| Compound | System | Functional | Remark | Result |
|---|---|---|---|---|
| free-standing TiO2(110) thin film (rutile, P42/mnm, 6 cation layers) | 2×1 cell, bare, doped with 1 Sr for Ti and 1 O vacancy per 38 Å² cell, dopants in the outermost cation layer | one-shot HSE06 on r²SCAN+rVV10 orbitals and geometries | not checked against measurements | solution energy (taking up rock-salt SrO and giving off rutile TiO2) -0.554 eV per Sr |
| m-Hf0.5Zr0.5O2 (111) slab in vacuum (P21/c, 6 cation layers) | Hf and Zr in alternate planes, bare, doped with 1 Sr for Hf and 1 O vacancy per 49 Å² cell, dopants in the outermost cation layer | one-shot HSE06 on r²SCAN+rVV10 orbitals and geometries | not checked against measurements | E_sol (from rock-salt SrO, releasing m-HfO2) -0.713 eV per Sr |
| free-standing (101) slab of tetragonal (P42/nmc) ZrO2 with 6 cation layers | indexed on a 3.6 × 3.6 × 5.2 Å cell, with 2 H2O taken up on each face, doped with 1 Sr for Zr and 1 O vacancy per 45 Å² cell, dopants in the outermost cation layer | r²SCAN+rVV10 | not checked against measurements | E_sol (from rock-salt SrO, releasing m-ZrO2) -1.420 eV per Sr |